Computed values

Calculations on the (10-10) surface of Ga6SbAs5 in P31m (6.1 Å film) with HSE06@PBE yield an ionization potential (IP) of 5.5 eV. With HSE06, we obtain for the (100) facet of RbGdTe4 in P4/nbm (6.8 Å film) an ionization potential (IP) of 5.3 eV. Calculations on the (001) facet of CsAlSe2 in C2/c (16.6 Å film) with HSEsol yield an ionization potential (IP) of 5.7 eV. With rVV10, we obtain for a two-dimensional crystal of BiSBr in P21/m (3 layers) an ionization potential (IP) of 6.6 eV. Calculations on a two-dimensional crystal of Ti2Sn3S4Se6 in Cm (1 layer) with r2SCAN-L (remark: doubtful) yield an ionization potential (IP) of 6.0 eV. With HLE17, we obtain for the (100) facet of MgZn2Se2Te in Imm2 (8.3 Å film) an ionization potential (IP) of 7.2 eV. Calculations on the (001) facet of InAs in P42/mnm (6.5 Å film) with r2SCAN yield an ionization potential (IP) of 5.1 eV. As measured, InAs (F-43m) has an ionisation energy of 5.42 eV. Calculations on the (001) surface of CsBH4 in F-43m (10.8 Å film) with HSE06 yield an ionization potential (IP) of 7.3 eV.